Simulation summary

CrW2Se2S4 [#160] by r²SCAN+rVV10 shifted to the HSE06 gap → refractive index at 589 nm (across c) 4.32, refractive index at 589 nm (along c) 3.37
LiPm2FeO6 [#148] by r²SCAN+U shifted to the HSE06 gap → refractive index at 589 nm (across c) 2.74, refractive index at 589 nm (along c) 2.73
GdB6O9(OH)3 [#161] by r²SCAN shifted to the HSE06 gap → refractive index at 589 nm (across c) 1.56, refractive index at 589 nm (along c) 1.58
Y3AlTe6 [Cmc21] by r²SCAN+rVV10 shifted to the HSE06 gap → refractive index at 589 nm (along a) 3.45, refractive index at 589 nm (along b) 3.48, refractive index at 589 nm (along c) 3.38
Ca2MnIrO6 [P21/m] by r²SCAN+U shifted to the HSE06 gap → refractive index at 589 nm (at 43° from a) 1.44, refractive index at 589 nm (at 45° from c) 2.91, refractive index at 589 nm (along b) 2.58
Ag2ZnF4 [#55] by r²SCAN shifted to the HSE06 gap → refractive index at 589 nm (along a) 1.75, refractive index at 589 nm (along b) 1.76, refractive index at 589 nm (along c) 1.77
Ta2O3(SO3)2 [#14] by r²SCAN shifted to the HSE06 gap → refractive index at 589 nm (along b) 1.98, refractive index at 589 nm (at 15° from a) 2.00, refractive index at 589 nm (at 29° from c) 2.03
NaHg2O2I [#180] by r²SCAN shifted to the HSE06 gap → refractive index at 589 nm (across c) 2.39, refractive index at 589 nm (along c) 2.14
(NH4)2Mg(SO4)2·6H2O [P21/c] by r²SCAN+rVV10 shifted to the HSE06 gap → refractive index at 589 nm (along a) 1.49, refractive index at 589 nm (along b) 1.50, refractive index at 589 nm (perpendicular to the ab plane) 1.50; vs lab value: refractive index = 1.472 (boussingaultite, single crystal, at 589 nm, middle principal value, natural crystals)
AgZnF3 [#63] by r²SCAN shifted to the HSE06 gap → refractive index at 589 nm (along a) 1.64, refractive index at 589 nm (along b) 1.63, refractive index at 589 nm (along c) 1.63
PbYAgS3 [#12] by r²SCAN shifted to the HSE06 gap → refractive index at 589 nm (at 3° from c) 2.96, refractive index at 589 nm (along b) 3.10, refractive index at 589 nm (nearly perpendicular to the bc plane) 3.32
BaO2 (barium peroxide) [#62] by r²SCAN shifted to the HSE06 gap → refractive index at 589 nm (along a) 1.89, refractive index at 589 nm (along b) 1.81, refractive index at 589 nm (along c) 1.91; vs lab value: BaO2 (I4/mmm): refractive index = 1.85 (at 589 nm, greatest principal value), refractive index = 1.775 (at 589 nm, middle principal value)
Bi2TeSeI2 [#6] by r²SCAN+rVV10 shifted to the HSE06 gap → refractive index at 589 nm (nearly perpendicular to the bc plane) 3.61, refractive index at 589 nm (at 8° from c) 4.00, refractive index at 589 nm (along b) 4.00
C15H16N2O4 [P-1] by r²SCAN+rVV10 shifted to the HSE06 gap → refractive index at 589 nm (at 40° from b) 1.54, refractive index at 589 nm (at 34° from c) 1.91, refractive index at 589 nm (at 53° from b) 1.92
KLiAgF6 [C2] by r²SCAN shifted to the HSE06 gap → refractive index at 589 nm (at 15° from c) 1.72, refractive index at 589 nm (along b) 1.84, refractive index at 589 nm (at 14° from a) 1.89
AcOI [P4/nmm] by r²SCAN shifted to the HSE06 gap with spin–orbit coupling → refractive index at 589 nm (across c) 2.16, refractive index at 589 nm (along c) 2.10
Na2AsS3 [C2/m] by r²SCAN shifted to the HSE06 gap → refractive index at 589 nm (nearly perpendicular to the ab plane) 2.15, refractive index at 589 nm (at 8° from a) 2.20, refractive index at 589 nm (along b) 2.28
PbZrO3 (lead zirconium oxide) [#140] by r²SCAN shifted to the HSE06 gap with spin–orbit coupling → refractive index at 589 nm (across c) 2.55, refractive index at 589 nm (along c) 2.58; vs lab value: PbZrO3 (Pbam): refractive index = 2.16 (at 589 nm, least principal value)
CsAg2BiCl6 [#146] by r²SCAN+rVV10 shifted to the HSE06 gap → refractive index at 589 nm (across c) 2.00, refractive index at 589 nm (along c) 1.99
Li4RaBi2 [#166] by r²SCAN shifted to the HSE06 gap with spin–orbit coupling → refractive index at 589 nm (across c) 3.70, refractive index at 589 nm (along c) 3.41
Cs2TlInCl4 [#10] by r²SCAN+rVV10 shifted to the HSE06 gap → refractive index at 589 nm (perpendicular to the bc plane) 1.87, refractive index at 589 nm (along c) 1.88, refractive index at 589 nm (along b) 1.88
wurtz-stannite AgCd2GaSe4 [#31] by r²SCAN+rVV10 shifted to the HSE06 gap → refractive index at 589 nm (along a) 2.77, refractive index at 589 nm (along b) 2.73, refractive index at 589 nm (along c) 2.80
K2Sr2NpO6 [#12] by r²SCAN shifted to the HSE06 gap → refractive index at 589 nm (perpendicular to the ab plane) 1.72, refractive index at 589 nm (along a) 1.79, refractive index at 589 nm (along b) 1.81
TaNbVO6 [P-31c] by r²SCAN+U shifted to the HSE06 gap → refractive index at 589 nm (across c) 2.57, refractive index at 589 nm (along c) 2.92
orthorhombic neodymium cobaltate by r²SCAN+U shifted to the HSE06 gap → refractive index at 589 nm (along a) 2.57, refractive index at 589 nm (along b) 2.55, refractive index at 589 nm (along c) 2.59
Sr2BiH [#129] by r²SCAN+rVV10 shifted to the HSE06 gap → refractive index at 589 nm (across c) 3.53, refractive index at 589 nm (along c) 3.51
NaLiPdO2 [Imm2] by r²SCAN shifted to the HSE06 gap → refractive index at 589 nm (along a) 2.22, refractive index at 589 nm (along b) 1.96, refractive index at 589 nm (along c) 2.13
Na2Zn3(SeO3)4·2H2O [#15] by r²SCAN+rVV10 shifted to the HSE06 gap → refractive index at 589 nm (at 4° from a) 1.73, refractive index at 589 nm (nearly perpendicular to the ab plane) 1.77, refractive index at 589 nm (along b) 1.82
NpTeCl [Pmmn] by r²SCAN+rVV10 shifted to the HSE06 gap → refractive index at 589 nm (along a) 2.81, refractive index at 589 nm (along b) 3.00, refractive index at 589 nm (along c) 2.39
Al3BC [P63/mmc] by r²SCAN shifted to the HSE06 gap → refractive index at 589 nm (across c) 3.32, refractive index at 589 nm (along c) 3.98
PdZrTe2 [#156] by r²SCAN+rVV10 shifted to the HSE06 gap → refractive index at 589 nm (across c) 4.50, refractive index at 589 nm (along c) 3.55
InSiP3 [Pnma] by r²SCAN shifted to the HSE06 gap → refractive index at 589 nm (along a) 4.48, refractive index at 589 nm (along b) 4.12, refractive index at 589 nm (along c) 4.37